Compound	Symmetry	System	Method	Remark	Result
θ-TaN	P-6m2	As migration by the vacancy mechanism, path: the lowest for long-range travel within one plane, on N's site, paired with a vacancy of N	DFT-PBEsol	a rival form or path lies close; a doubtful electronic state; not checked against measurements	activation volume for migration (positive when the barrier increases with pressure) 1.5 Å3; strain derivative of the migration barrier for biaxial strain in the (001) plane (tensile positive) -82 meV/%; minimum strain derivative of the migration barrier over orientations, uniaxial stress along [100] (tensile strain positive) -69 meV/%; highest change in migration barrier per unit tensile strain over all orientations, uniaxial stress along [100] 51 meV/%
acid hydrolysis of the Zr–N bond by aqueous H₃O⁺ in the ZrF₃-NH₂ cluster model of an oxidized zirconium nitride surface	-	1 M etchant, +3 explicit H2O, hydrolytic cleavage	ωB97M-V/C-PCM//B3LYP-D4	this method missed its lab check; the metal has fewer neighbors than in many solids, so may react far more easily than its film; the metal may hold too few waters; ωB97M-V's barriers on metals are below measured ones	Gibbs energy of activation at 25 °C taken as the largest increase from the reactants or any preceding minimum 37.9 kJ mol⁻¹; log₁₀(k_TST/s⁻¹) per bond (25 °C, [etchant] = 1 M) 6.2
step Si₃H₈* + Cl* → SiH₃SiH₂SiH₂* + HCl* on Si-terminated CoSi₂(111) at a pre-existing Cl coverage of 9.0 per nm²	-	surface cell area 1.12 nm²	RPBE//rev-vdW-DF2	not checked against measurements; the surface itself rearranges; the layer rearranges into a higher form than its reference, and a lower one may exist; may include a further rebuilding of the surface	reaction energy E_rxn, non-interacting separate adsorbates 1.33 eV
ordered Hf₀.₅Zr₀.₅O₂	Pc, #7	Sc substitutional on Hf, polar orthorhombic phase, Hf and Zr in alternate (001) planes, charge +1, spin 1, about C1 symmetry, nucleus: O with 2 Zr at 2.06 to 2.14 Å and 1 Hf at 2.15 Å, 2.68 Å from the atom with the most spin	PBEsol on HSE06 geometries	a lower, rearranged state exists	¹⁷O Fermi contact term -2.19 MHz; ¹⁷O anisotropic HFCC A_aniso (A∥ = A_iso + 2A_aniso) -6.80 MHz; ¹⁷O CQ 0.86 MHz; Voronoi spin population of the atom 0.088 electrons
interstitial Rh impurity in hydrogenated silicon carbonitride dielectric (amorphous SiCN:H, [H] = 21 at.%)	-	charge q = -1, EF − E_VBM = Eg/2, mean of the per-cell minimum-energy sites	DD-PBE0 on r²SCAN geometries	not checked against measurements; the glass is a bond-switching model; the guest binds to a flaw of the glass in some cells	insertion energy relative to an isolated Rh atom -5.53 eV
V_O near the a-ZrO₂/a-SiO₂ interface	-	mixed Si/Zr coordination (2 Si, 1 Zr), 1.4 Å inside a-SiO₂ from interface 2	TASK	one site in one model; the same calculation in HSE06 missed its lab check	defect effective U parameter centered on charge state +1 -0.65 eV
elementary step HCOOH* → HCO* + OH* on the Ru(0001) surface precovered by para-cymene (0.6 per nm²)	-	1.59 nm² cell, cymene: p-cymene	optB88-vdW//rev-vdW-DF2	the same calculation in rev-vdW-DF2 missed its lab check on clean surfaces' barriers; an adsorbed state may be short-lived	Ea of the reverse step, with the products adsorbed apart as the reference 0.71 eV
the reactant complex of the gas-phase protolysis MoBr4 + H2O2 → Mo(OOH)Br3 + HBr	-	triplet	PW6B95-D3(BJ)//ωB97X-D3(BJ)	not checked against measurements	ΔH_298 with respect to the isolated reactants -49.5 kJ mol⁻¹
TiRu	Pm-3m, #221	La diffusion by exchange with a vacancy, replacing titanium, with a titanium-site vacancy as its partner	PBEsol on r²SCAN geometries	not checked against measurements; an upper bound; activation energies built on it missed their lab check	migration barrier in all three dimensions 2.83 eV; maximum saddle-point energy of the dopant-moving jumps, with the lowest dopant–vacancy pair as zero 0.78 eV
polar orthorhombic (Pca21) HfO₂ with La on 6.25% of the cation sites and compensating vacancies on 1.56% of the O sites	-	(111) film, biaxial strain ε = +3%, one quasi-random cation arrangement in a Hf₃₀La₂O₆₃ cell	HSE06 on r²SCAN+rVV10 geometries	not checked against measurements	calculated band gap Eg (counting any defect levels) 5.14 eV
gas-phase dissociative ionization e⁻ + Cu(nacnac)(N2) → Cu(N2)⁺ + nacnac + 2 e⁻	-	nacnac: N,N'-dimethyl-2,4-pentanediiminato	B2GP-PLYP-D3(BJ)//ωB97X-D3(BJ)	not checked against measurements; spin-contaminated	minimum energy thermochemically required for the reaction at 0 K 11.24 eV
silicon carbide (SiC)	F-43m, #216	(001)[100] shear loading, all other σij = 0	RPBE	-	τ_true at shear strain γ = 1.4% 3.30 GPa; τ_true at shear strain γ = 3.5% 8.22 GPa; τ_true at shear strain γ = 7% 16.3 GPa; τ_true at shear strain γ = 10.5% 24.1 GPa; τ_true at shear strain γ = 14% 31.5 GPa; τ_true at shear strain γ = 17.5% 38.0 GPa
a-In-Zn-O (cation ratio In:Zn = 5:1)	-	O atom (bonded to 4 In; 3.43 Å from the defect) at an O vacancy holding one H (charge -1; as H on metal; the missing O was bonded to 3 In; nearest metals In at 1.7 Å, In at 1.9 Å, In at 2.3 Å, Zn at 3.0 Å and In at 3.8 Å)	HSE06 on r²SCAN geometries	such values missed their lab check; a learned potential made the glass; it may ionize in a larger cell; metals trap two of the electrons, and in HSE06 such forms are almost never as stable as charge +1	¹⁷O quadrupolar coupling constant C_Q 1.67 MHz
amorphous multicomponent oxide with In, Ga and Zn cations in a mole ratio of 3:2:1	-	O atom (bonded to 1 In and 2 Ga; 3.36 Å from the defect) at an O vacancy (charge +2; the missing O was bonded to 1 In and 2 Ga; nearest metals In at 2.3 Å, Ga at 2.3 Å, Ga at 2.4 Å, In at 2.9 Å and In at 3.4 Å)	DFT-r2SCAN	not checked against measurements; a learned potential made the glass; includes a lasting rearrangement of the glass; without the cell's charged background, about 0.2 eV higher per unit of positive charge; with the core hole its sign may differ	initial-state ΔBE(O 1s) vs. the O mean in the defect-free film 0.15 eV; initial-state O 1s core-level binding energy shift relative to the same atom in the defect-free structure 0.29 eV
Si–H bond cleavage in the silicon cluster model Si(SiH₃)₃-H by OH⁻ in aqueous solution	-	1 M etchant, 6 more waters treated explicitly, associative channel	LC-ωPBE-D3(BJ)/SMD//B3LYP-D4	this method missed its lab check	Gibbs energy of activation at 25 °C taken as the largest increase from the reactants or any preceding minimum 86.1 kJ mol⁻¹; log₁₀(k_TST/s⁻¹) per bond (25 °C, [etchant] = 1 M) -2.3
splitting of Ru(C₂H₄)Cl(CO)₃* into RuCl(CO)₃* + C₂H₄* on the mixed aluminum/ruthenium-terminated RuAl(110) surface	-	-	r²SCAN+rVV10//rev-vdW-DF2	this method puts whole depositions too far uphill; a ligand is bound by another atom than usual; the slab's lower magnetic state isn't used	reaction energy E_rxn, non-interacting separate adsorbates -0.35 eV
Sb_6 supported on hydroxylated α-Al₂O₃ (0001) with 15.3 bridging OH/nm²	-	lowest-energy 3D or upright configuration	r²SCAN+rVV10	-	min. d(Sb–Sb), intracluster 2.86 angstrom; distance to the nearest surface H atom 2.82 angstrom; cluster charge by Bader (QTAIM) partitioning 0.08 e; ms of the cluster (Hirshfeld, net) 0.0 Bohr magnetons; E_adh, frozen free-cluster reference (positive = bound) 0.90 eV
reaction Al(dmap)* → Al* + dmap* on Al/Cu-terminated η2-CuAl(001) (axes b < c < a)	-	dmap: 1-dimethylamino-2-propoxide	r²SCAN+rVV10//rev-vdW-DF2	the same calculation in rev-vdW-DF2 missed its lab check; DFT didn't follow the whole path	activation energy from the adsorbed reactant 1.66 eV
OH/H-terminated Si₀.₅Ge₀.₅(100) (OH on Si and H on Ge in each dimer, alternating sides of the row)	-	etch step (*Ge)2(*GeH)Si(OH) + HF(g) + HF(g) → (*Ge)2(*GeH)SiF + HF(g) + H2O(g) (HF replacing OH, with a second HF as the proton's relay), central Si with r(Si–O) = 1.66 Å and r(Si–Ge) = 2.39, 2.39, 2.46 Å before reaction, scissile bond 1.66 Å, A_cell = 1.22 nm²	HSE06-D3(BJ)//r²SCAN+rVV10 with a CCSD(T) cluster correction	not checked against measurements; one random arrangement of the alloy	total adsorption energy of the two co-adsorbed reactants (negative for exothermic adsorption) -1.23 eV
HfSiO4	I41/amd	P on Si's site next to Ti on Hf's site, charge 0, spin 1/2, about C2v symmetry, nucleus: P with 4 O at 1.52 to 1.56 Å, part of the defect, 3.22 Å from the atom with the most spin	DD-PBE0 on HSE06 geometries	the isotropic part lacks core polarization	isotropic component of the phosphorus-31 hyperfine tensor -0.62 MHz; b(³¹P) (A∥ = a + 2b) -0.94 MHz
reaction Rh(EtCp)(chd)* → Rh(chd)* + (EtCp)* on Rh(211)	-	chd: 1,3-cyclohexadiene	rev-vdW-DF2	this method missed its lab check; an adsorbate's ring lies on the surface, and has nearly left its metal; DFT didn't follow the whole path; the saddle is mainly another motion than the bond's breaking	activation energy from the adsorbed reactant 0.17 eV
gas-phase dissociative electron attachment e⁻ + Hnacnac → CH3NHC(CH2)CHC(CH3)NCH3 + H⁻	-	parent molecule: N,N'-dimethyl-2,4-pentanediimine (enamine)	CCSD(T)//ωB97X-D3(BJ)	not checked against measurements	minimum energy thermochemically required for the reaction at 0 K 3.01 eV
isolated Pt atom on free-standing monolayer 1H-MoS₂ containing a tilt grain boundary of misorientation angle 21.8° made of 5- and 7-membered rings with S-S homoelemental bonds	-	-	rev-vdW-DF2 on r²SCAN+rVV10 geometries	not checked against measurements; a trap on the path costs more to leave; leaving the opening costs more	activation energy for penetration of the sheet from the site where it lands 0.96 eV
amorphous SiO₂ with Si-CH₃ at a density of 4.1 nm⁻²	-	recoil ejection of Si(CH3) from the surface, whole Si(CH₃) group kicked along the outward surface normal, 3 Si–O bonds to the surface, group's Si atom 2.25 Å below the topmost atom, 1.45 nm² cell, 0 K	DFT-r2SCAN	a learned potential made the glass; on a coarse k-mesh that may miss the band edges	calculated band-gap energy of the slab before the impulse is applied 6.20 eV
the reaction HfH(cyclo[CCHCHCHCH])Cp(NH)* → HfH(cyclo[CCHCHCHCH])(Cp)* + NH* on Hf/N-terminated HfN(100)	-	-	rev-vdW-DF2	this method missed its lab check	activation energy from the adsorbed reactant 1.61 eV
the aqueous cleavage of the Si-N bond of SiF3-NHBH2 (a cluster model of SiBN) by H3PO4	-	3 further explicit waters, etchant at 1 mol/L, associative path	LC-ωPBE-D3(BJ)/SMD//B3LYP-D4	this method missed its lab check; the change with temperature is unreliable; ωB97M-V's Si-N barriers are far below those from measured etch rates	log₁₀(k_TST/s⁻¹) per bond (80 °C, [etchant] = 1 M) 2.8; log₁₀(k_TST/s⁻¹) per bond (160 °C, [etchant] = 1 M) 2.7
a shorted capacitor of tetragonal (P4mm) PbZr0.5Ti0.5O3 (001) between TiC(001) electrodes	-	17 cation planes thick, ending in PbO, ordered alloy, rock-salt TiC strained to fit the film, abrupt single-domain model	RPBE on r²SCAN+rVV10 geometries	the same calculation in HSE06 missed its lab check; the electrode is strained by up to 7.7%; a band edge is near the Fermi level in r2SCAN+rVV10, so carriers may spill into the film	n-type SBH (polarization away from the interface) 1.34 eV; electron Schottky barrier height with polarization pointing toward the interface -0.03 eV; Schottky barrier for holes ΦBp (P away from the contact) 1.17 eV; Φp (P pointing toward the interface) 2.54 eV
SiH₂CH₂CHCH₂* dissociation to SiHCH₂CHCH₂* and H* on NiSi(010) with mixed Ni/Si termination (indexed with b < a < c)	-	-	RPBE//rev-vdW-DF2	-	activation energy from the adsorbed reactant 0.24 eV
amorphous Ga-Zn oxide (Ga:Zn = 5:1)	-	Ga atom (bonded to 4 O at 1.83 to 1.87 Å), defect-free, quenched sample 6	LAK on r²SCAN geometries	such values missed their lab check; a learned potential made the glass	quadrupole interaction constant C_Q of the ⁷¹Ga nucleus -11.7 MHz
ordered Mg₀.₇₅Cd₀.₂₅Te	P-43m, #215	Rh substitutional on Cd, atomically ordered alloy	DFT-HSE06	-	nearest-neighbour Rh–Te distance, charge state -1 2.69 angstrom; off-center displacement of Rh (charge state -1) 0.26 angstrom
uncovered (111) face of copper	-	Ga atom (bonded to 3 Cu of the surface) of reacted GaI3 (split into GaI (on Cu) and 2 × I (on Cu)), surface coverage 1.14 nm⁻²	PBEsol ΔSCF on r²SCAN+rVV10 geometries	its lab check passed, but had no case like this; its calibration, in a metal, may not carry over; other products may be lower	Ga 2p3/2 core-level binding energy (CLBE, Fermi-level reference, aligned to one measured peak) 1116.60 eV
aluminum (Al)	Fm-3m, #225	P interstitial, minimum-energy P site, 6 Al in the coordination shell, with Al dislodged from host lattice sites	DFT-r2SCAN	-	energy quantum of the softest of the three localised phosphorus vibrations with the host held fixed 33 meV; P vibrational energy ħω (middle of three modes, frozen host lattice) 33 meV; highest vibrational mode energy ħω of P (host atoms fixed) 41 meV